First-principles data

## Hf2S (P63/mmc)
r2SCAN results
net magnetization: 0.0 μB per atom